Computed values

ruthenium monosilicide [Pm-3m], uniaxial strain ⊥ (111), zero transverse strain by DFT (r2SCAN) (remark: past the first instability in r2SCAN) => separation of the ruthenium–silicon neighbours most extended by the load at 27% applied tensile strain 3.204 Å, separation of the ruthenium–silicon neighbours most extended by the load at 30% applied tensile strain 3.280 Å, separation of the ruthenium–silicon neighbours most extended by the load at 33% applied tensile strain 3.355 Å, separation of the ruthenium–silicon neighbours most extended by the load at 36% applied tensile strain 3.431 Å, separation of the ruthenium–silicon neighbours most extended by the load at 39% applied tensile strain 3.507 Å, separation of the ruthenium–silicon neighbours most extended by the load at 42% applied tensile strain 3.582 Å